Computed values

Within HSE06 on r²SCAN geometries, an O atom (bonded to 1 In and 2 Ga at 1.86 to 2.09 Å) (the lower in coupling of 2 such) in amorphous InGaO_x (In/Ga = 1/2) (quenched, defect-free, sample ID 8) (remark: such values missed their lab check; a learned potential made the glass) is found to have a C_Q(¹⁷O) of 2.37 MHz.
Within HSE06 on r²SCAN geometries, an O atom (bonded to 2 Ga and 1 Zn; 2.92 Å from the defect) at interstitial H (charge +1; as a hydroxyl; nearest metals Ga at 2.4 Å, Zn at 2.6 Å, Ga at 2.7 Å, Ga at 2.9 Å and Zn at 3.0 Å) in amorphous InGaZnO_x (In/Ga/Zn molar ratio 1/3/2) (remark: such values missed their lab check; a learned potential made the glass) is found to have a C_Q(¹⁷O) of 5.55 MHz.
An O atom (bonded to 1 In and 2 Ga; 3.37 Å from the defect) at interstitial H (charge +1; as a hydroxyl; nearest metals Ga at 2.4 Å, Ga at 2.5 Å, Ga at 2.6 Å, Ga at 3.0 Å and Ga at 3.4 Å) in amorphous InGaO_x (In/Ga = 1/5) was studied in LAK on r²SCAN geometries (remark: such values missed their lab check; a learned potential made the glass), where its C_Q(¹⁷O) equals 6.08 MHz.
Within LAK on r²SCAN geometries, an O atom (bonded to 3 In; 3.48 Å from the defect) at interstitial H (charge +1; as a hydroxyl; nearest metals In at 2.5 Å, In at 2.6 Å, In at 2.7 Å, In at 2.8 Å and Zn at 2.9 Å) in amorphous In-Zn oxide (In:Zn = 5:1) (remark: such values missed their lab check; a learned potential made the glass) is found to have a C_Q(¹⁷O) of 4.79 MHz.